Computed values

## NiSn2 (Fm-3m)
SevenNet-0 (machine-learned potential) results
remark: without LO-TO splitting
highest-frequency Γ mode without LO–TO splitting: 117 1/cm

## cubic ordered Hf₀.₅Zr₀.₅Co₂ (F-43m, No. 216)
WC results
average volume per atom: 13.2 Å3/atom

## orthorhombic Ga1 Ru1 Zn1 (Pmmm, No. 47)
HSE06 results
lowest optical phonon frequency at Γ (imaginary shown as negative): 117.0 1/cm

## tetragonal Ga2 Ge1 Mg1 N4 (I-42m, No. 121)
PBEsol results
lowest optical phonon frequency at Γ (imaginary shown as negative): 201.6 1/cm
average high-frequency dielectric constant: 5.534
polarization-averaged long-wavelength refractive index: 2.352

## Bi2S2Se (R-3m)
HSE06+D3(BJ) results
calculated min. direct gap: 1.198 eV
hole eff. mass (directional harmonic avg.): 0.383 m₀
Hill shear modulus: 26.55 GPa
Young's modulus (Voigt–Reuss–Hill average): 66.08 GPa
elastic constant C11: 100.8 GPa
elastic constant C12: 29.94 GPa

## orthorhombic Cu1 Hg7 (Fmmm, No. 69)
PET-OMAD-S (machine-learned potential) results
ΔEf: 0.08 eV per atom

## tetragonal Mg1 Se1 Sn4 Te4 (I4mm, No. 107)
HSE06 results
average volume per atom: 30.2 Å3/atom

## Cu2GeTe3 (Imm2), +2% biaxial strain in the (010) plane
r²SCAN results
longest Cu–X distance (X = first-shell neighbor): 2.588 Å
relative change in the (010) interplanar spacing: -1.286 %

## trigonal Ag1 Co2 Ru1 (P3m1, No. 156), pressure: 3 GPa
r²SCAN results
average volume per atom: 13.0 Å3/atom

## monoclinic As1 Ga2 S3 Sc1 (Cm, No. 8)
SevenNet-0 (machine-learned potential) results
ΔEf: -0.84 eV per atom

## rhombohedral Ba1 Br1 N1 Sr1 (R3m, No. 160)
PBEsol results
average volume per atom: 25.6 Å3/atom

## orthorhombic Hf1 N2 Nb1 (Pmm2, No. 25)
r²SCAN results
electronic DOS in a window of about ±0.2 eV centered on the Fermi energy: 0.538 states/eV per atom
⟨vF⟩: 3.347 10⁵ m/s
directionally averaged bare plasma frequency: 4.056 eV
ρ × λ (directional average): 11.61 10⁻¹⁶ Ω m²

## orthorhombic ordered MgSe₀.₅S₀.₅ (Pmc2₁, No. 26)
r²SCAN results
average lattice thermal conductivity at 300 K: 14.98 W/m-K
mean phonon thermal conductivity κph at 300 K, excluding phonon-isotope scattering: 15.90 W/m-K

## tetragonal Pb1 Sb1 Ti2 Zr2 (I4mm, No. 107)
HSE06 results
calculated electronic band gap: 0.00 eV

## orthorhombic ordered BaScAgS₂Te₀.₅Se₀.₅ (Amm2, No. 38)
RS-DDH results
calculated electronic band gap: 1.56 eV

## orthorhombic Al1 Zr3 (Pmm2, No. 25), at the lattice parameters of MgZr₃
HSE06 results
calculated electronic band gap: 0.00 eV
experiment: unstrained Al1 Zr3 (Pm-3m): band gap = 0 eV (a metal, no gap)

## Ga2Al2P3Sb (R3m)
SCAN results
remark: doubtful: it includes the strain energy of another functional's geometry
ΔEf: -0.41 eV per atom

## monoclinic Ag1 Na1 Se1 Te2 (C2/c, No. 15)
r²SCAN results
maximum zone-centre phonon frequency ω_max of the modelled cell: 186.0 1/cm

## trigonal Cs1 I1 O6 Si1 (P312, No. 149)
PBEsol results
me*: 0.64 m₀

## rhombohedral ordered In₀.₈Al₀.₂P₀.₂Sb₀.₈ (R3m, No. 160)
r²SCAN results
ρ_calc: 5.201 g/cm3
mean NN distance: 2.703 Å
a: 4.490 Å
unit-cell parameter c: 55.09 Å
avg. NN distance at the In site (4 neighbors): 2.765 Å

## trigonal Ba1 Ni1 O8 Si2 Sr2 (P-3m1, No. 164)
r2SCAN+rVV10 results
remark: doubtful
me*: 4.23 m₀

## triclinic Al1 As1 S3 Se1 (P1, No. 1)
MGGAC results
remark: doubtful
hole eff. mass (directional harmonic avg.): 1.432 m₀

## V2Ru (P-3m1)
PBEsol results
ΔEf: -0.31 eV per atom

## PdAlTe4 (C2/m), -2.4% biaxial strain in the (001) plane, other dimensions held
PET-OMAD-S (machine-learned potential) results
lowest optical phonon frequency at Γ (imaginary shown as negative): 50.24 1/cm